Computed values

formula; system; functional; remark; solution energy (taking up corundum and giving off monoclinic HfO2) [eV per Al]
a free-standing (-111) film of 6 cation layers cut from monoclinic (P21/c) HfO2; with 2 H2O taken up on each face, doped with 2 Al for Hf and 1 O vacancy per 44 Å² cell, dopants in the middle layers; r2SCAN+rVV10; not checked against measurements; 1.584